Simulation summary

Pd11Au2Hg2InSb2 [Cmmm, no. 65] | r²SCAN | crystallographic density Dx 12.85 g/cc | energy relative to competing phases 52 meV/atom | cohesion energy 3.67 eV per atom | electronic DOS g(EF) 0.27 per eV per atom
RbTi2N3 [P-3m1] | r²SCAN | crystallographic density Dx 5.02 g/cc | cohesion energy 5.41 eV per atom
Ba3Pt2ZrO9 [P63/mmc, no. 194] | r²SCAN | average volume per atom 14 Å3/atom
Sb3Se2 [R-3m, no. 166] | r2SCAN+rVV10 | ΔEf -0.1 eV per atom
B4As3P [I-42m] | HSE | computed direct gap Eg^dir 2.02 eV | computed fundamental gap including spin–orbit effects 1.76 eV | crystallographic density Dx 4.76 g/cc | energy relative to competing phases 23 meV/atom
Fe2Cr3O12 [C2/c, no. 15], (0 0 1) slab | r2SCAN+U+rVV10 | valence band maximum below the vacuum level 8.2 eV
Sc2Zr3Te6 [P-3m1, no. 164] | r2SCAN+rVV10 | magnetization M 0.0 μ_B/atom
InAl3Sb4 [I-42m], interstitial H | r2SCAN, against HSE06's band edges | defect donor level below the conduction band edge 0.98 eV | acceptor transition level relative to the valence band maximum 0.62 eV | distance of the deepest charge transition level from the closer band edge 0.62 eV | E_f(H_i⁺, EF = E_VBM) 1.32 eV
Cr2B9P13 [P3m1, no. 156], (0001) slab, no spin | r²SCAN (remark: may be polar) | surface energy σ 1.9 J/m2
orthorhombic zinc tin nitride [Pna21, no. 33] | the study of doping limits (r2SCAN, against HSE06's band edges) | CBM energy minus n-type Fermi-level pinning energy -0.97 eV | p-type pinning level E_pin − E_VBM 0.90 eV
Hf3SnO8 [P2] | r²SCAN | magnetization M 0.0 μ_B/atom
Bi31TcAs16S31Cl [Pm, no. 6] | r2SCAN+rVV10 | maximum local moment m_max 2.11 μ_B | magnetization 0.00 T | energy by which FM order is favored over the best competing order -4 meV per magnetic atom
GaRhSe3 [R3m, no. 160], (0001) slab | r2SCAN+rVV10 (remark: may be polar) | surface energy σ 0.2 J/m2
MgZnO2 [Pna21, no. 33], H(i) | r2SCAN, against HSE06's band edges | defect donor level below the conduction band edge 0.23 eV | acceptor transition level relative to the valence band maximum 3.66 eV | distance of the deepest charge transition level from the closer band edge 0.23 eV | formation energy of H_i⁺ at the VBM relative to H2 gas -1.16 eV
CsCl-type IrAl, (1 1 0) slab | RPBE | E_ads(Cl) from RPBE -0.71 eV
Hf2TiVTe2 [P4mm, no. 99] | r2SCAN+D4 (remark: the magnetic order is undecided) | maximum local moment m_max 1.97 μ_B | magnetization 0.13 T | spin polarization ratio at the Fermi energy (absolute value) 27 % | energy by which FM order is favored over the best competing order 3 meV per magnetic atom